{"compound": "surface reaction MoO(NH3)Cl4(ads) → MoO(NH2)Cl4(ads) + H(ads) on the Mo/N-terminated (001) plane of β-Mo2N", "method": "rev-vdW-DF2", "remark": "a much lower path may exist", "dTS(N-H), breaking bond [Å]": 1.40, "magnitude of the TS imaginary frequency with the slab atoms held fixed [cm^-1]": 1409, "net adsorbate charge at the transition state from Bader analysis [e]": -1.92, "zero-point energy correction to the forward activation energy [eV]": -0.16}
{"compound": "the reaction Ti(NH)F3* → TiNF3* + H* on N/Ti-terminated TiN(100)", "method": "rev-vdW-DF2", "dTS(N-H), breaking bond [Å]": 1.40, "magnitude of the TS imaginary frequency with the slab atoms held fixed [cm^-1]": 1454, "net adsorbate charge at the transition state from Bader analysis [e]": -1.06, "zero-point energy correction to the forward activation energy [eV]": -0.10}
{"compound": "hydrogen transfer from adsorbed Ta(NH)F4 to the N-terminated ε-TaN(10-11) surface to form adsorbed TaNF4", "method": "rev-vdW-DF2", "dTS(N-H), breaking bond [Å]": 1.42, "magnitude of the TS imaginary frequency with the slab atoms held fixed [cm^-1]": 1367, "net adsorbate charge at the transition state from Bader analysis [e]": -1.46, "zero-point energy correction to the forward activation energy [eV]": -0.19}
{"compound": "elementary step NH3* → NH2* + H* on (CH3)3CN-covered Mo(110) with 2.9 preadsorbed (CH3)3CN per nm²", "system": "1.75 nm² cell", "method": "rev-vdW-DF2", "dTS(N-H), breaking bond [Å]": 1.33, "magnitude of the TS imaginary frequency with the slab atoms held fixed [cm^-1]": 1273, "net adsorbate charge at the transition state from Bader analysis [e]": -0.32, "zero-point energy correction to the forward activation energy [eV]": -0.18}
{"compound": "decomposition of chemisorbed or physisorbed Hf(NH)I2 to surface-bound HfNI2 and H on Hf/N-terminated HfN(100)", "method": "rev-vdW-DF2", "remark": "the program warned about an electronic state; the barrier may be too low, as DFT didn't follow the whole path", "dTS(N-H), breaking bond [Å]": 1.38, "magnitude of the TS imaginary frequency with the slab atoms held fixed [cm^-1]": 1292, "net adsorbate charge at the transition state from Bader analysis [e]": -1.09, "zero-point energy correction to the forward activation energy [eV]": -0.12}